Compound  Symmetry  Functional  Computed energy band gap [eV]
monoclinic HBr2  P21/c, No. 14  HSE06 hybrid DFT  3.39